According to MACE-MPA-0 (machine-learned potential), LaYSe3 in P3m1 has an elastic constant C44 of 30.23 GPa, a Poisson's ratio (Hill average) of 0.390, a longitudinal speed of sound in a polycrystal of 3.619 km/s, a transverse speed of sound in a polycrystal of 1.539 km/s and an elastic Debye temperature of 168.7 K.

According to PET-MAD-S 1.6+D3(BJ) (machine-learned potential), Ba2Hf2N3F3 in P-4m2 has an elastic constant C44 of 60.81 GPa.

According to PET-OMat-S (machine-learned potential), Mn6TaPtN2 in P4/mmm, tetragonal has an elastic constant C44 of 82.14 GPa, a Poisson's ratio (Hill average) of 0.230, a longitudinal speed of sound in a polycrystal of 4.828 km/s, a transverse speed of sound in a polycrystal of 2.858 km/s and an elastic Debye temperature of 418.7 K.

According to MACE-MPA-0 (machine-learned potential), IrCo2 in P-3m1, trigonal (remark: not the ground state) has an elastic constant C44 of 114.2 GPa, a Poisson's ratio (Hill average) of 0.274, a longitudinal speed of sound in a polycrystal of 5.653 km/s, a transverse speed of sound in a polycrystal of 3.152 km/s and an elastic Debye temperature of 450.9 K.

According to PBEsol, In2GaSb3 in P3m1, trigonal has an elastic constant C44 of 20.41 GPa.

At the PET-OMat-S (machine-learned potential) level, Hf3Si3N8 in P-6, hexagonal shows an elastic constant C44 of 35.94 GPa, a Poisson's ratio (Hill average) of 0.372, a longitudinal speed of sound in a polycrystal of 5.741 km/s, a transverse speed of sound in a polycrystal of 2.590 km/s and an elastic Debye temperature of 363.6 K.

According to PET-MAD-S 1.6 (machine-learned potential), Ga6InSb7 in R3m, rhombohedral has an elastic constant C44 of 23.60 GPa.

At the MACE-MPA-0 (machine-learned potential) level, SnSi5C4Ge2 in R3, rhombohedral shows an elastic constant C44 of 44.04 GPa, a Poisson's ratio (Hill average) of 0.326, a Vickers hardness (empirical estimate) of 7.479 GPa, a longitudinal speed of sound in a polycrystal of 6.694 km/s, a transverse speed of sound in a polycrystal of 3.404 km/s and an elastic Debye temperature of 464.2 K.